According to r2SCAN, the N_O defect in amorphous InGaZnO4 with a low mass density of 5.53 g cm⁻³ (where the host O had one 1.87 Å bond to Ga and three bonds to In of 2.11, 2.24 and 2.42 Å) (remark: a learned potential made the glass; not checked against measurements, and a related check on crystals missed; a single hole may be bound too weakly; one site in one model) has a (0/1-) acceptor level below the conduction band of 0.69 eV and a (0/1-) acceptor level above the valence band of 0.56 eV.